DFT results

According to r²SCAN, Pd$_\text{i}$ in Y$_{3}$Al$_{5}$O$_{12}$ garnet has a Bader charge of the Pd atom (defect charge +4) of 1.34 e, a Bader charge of the Pd atom (defect charge +3) of 1.09 e, a Bader charge of the Pd atom (defect charge +2) of 0.75 e, a Bader charge of the Pd atom (defect charge +1) of 0.34 e and a Bader charge of the Pd atom (defect charge 0) of -0.19 e. At the r²SCAN level, Pd$_\text{i}$ in bixbyite La$_{2}$O$_{3}$ (remark: the guest may have taken a host atom's site) shows a Bader charge of the Pd atom (defect charge -2) of -0.95 e.